Simulation summary

Q: What does r2SCAN+rVV10 give for MnAlTe4 (P2/m, no. 10)?
A: The ⟨V_Bader⟩(Mn) is 12.1 Å^3, the ⟨V_Bader⟩(Al) is 7.2 Å^3 and the ⟨V_Bader⟩(Te) is 36.1 Å^3.

Task: estimate the r2SCAN+rVV10 result for Ba2FeSbS5 (Pnma, no. 62).
Answer: ⟨V_Bader⟩(Ba) 26.6 Å^3, ⟨V_Bader⟩(Fe) 11.4 Å^3, ⟨V_Bader⟩(Sb) 22.5 Å^3 and ⟨V_Bader⟩(S) 30.2 Å^3

Q: What does r2SCAN+rVV10 give for AgMgTe2 (Amm2, no. 38)?
A: The ⟨V_Bader⟩(Ag) is 21.2 Å^3, the ⟨V_Bader⟩(Mg) is 6.8 Å^3 and the ⟨V_Bader⟩(Te) is 38.7 Å^3.

Task: estimate the r2SCAN result for LaFe4Al8 (I4/mmm, no. 139).
Answer: ⟨V_Bader⟩(La) 20.5 Å^3, ⟨V_Bader⟩(Fe) 18.6 Å^3 and ⟨V_Bader⟩(Al) 13.0 Å^3